First-principles data

Task: estimate the PBEsol result for Ni5Ga2Sb in I4/mmm.
Answer: formation energy -0.29 eV/atom

Q: What does PBEsol give for YCuZn in P6̄2m, #189?
A: The formation energy is -0.34 eV/atom.

Task: estimate the HSE06 result for V₄Rh₄Co in I4/mmm, #139 (remark: doubtful: it includes the strain energy of another functional's geometry).
Answer: formation energy -0.29 eV/atom

Q: What does LDA give for HfNiSi₃ in Cmmm, #65 (remark: doubtful: it includes the strain energy of another functional's geometry)?
A: The formation energy is -0.62 eV/atom.

Q: What does vdW-DF-cx give for CsKTe₃ in Cmc2₁, #36?
A: The formation energy is -0.84 eV/atom.

Task: estimate the r²SCAN result for YNi₄GaAl₂ in R3̄m, #166.
Answer: formation energy -0.52 eV/atom

Q: What does r²SCAN give for Fe₈Co₄Si₃Ge in P4̄3m, #215?
A: The formation energy is -0.26 eV/atom.

Q: What does TPSS give for SrPt₄Sb₆ in C2/c, #15 (remark: doubtful: it includes the strain energy of another functional's geometry)?
A: The formation energy is -0.56 eV/atom.

Task: estimate the MACE-MPA-0 (machine-learned potential) result for Pt3Ag2 in I4/mmm.
Answer: formation energy 0.00 eV/atom

Task: estimate the LDA result for Hf₂Nb₂TiC₅ in R3̄m, #166 (remark: doubtful: it includes the strain energy of another functional's geometry).
Answer: formation energy -0.88 eV/atom

Task: estimate the r²SCAN+D4+SOC result for Ag₄Zn₄AlGa₃Te₁₂ in P1, #1 (remark: doubtful: it includes the strain energy of another functional's geometry).
Answer: formation energy -0.38 eV/atom

Q: What does PET-MAD-S 1.6 (machine-learned potential) give for Rb₄SSe in R3̄m, #166?
A: The formation energy is -1.25 eV/atom.

Task: estimate the r²SCAN+rVV10+SOC result for TiNb₄Mo₅ in P4/mmm, #123 (remark: doubtful: it includes the strain energy of another functional's geometry).
Answer: formation energy -0.10 eV/atom

Q: What does HSE06 give for Mg₃Pt₇ in C2/m, #12 (remark: doubtful: it includes the strain energy of another functional's geometry)?
A: The formation energy is -0.73 eV/atom.

Task: estimate the vdW-DF3-opt1 result for a sheet of ZrMo₂Se₄Te₂ in Cm, #8 (1-layer) (remark: doubtful: it includes the strain energy of another functional's geometry).
Answer: formation energy -0.58 eV/atom

Task: estimate the optB88-vdW result for Hf₄C₂AsS in P6̄m2, #187 (remark: doubtful: it includes the strain energy of another functional's geometry).
Answer: formation energy -1.34 eV/atom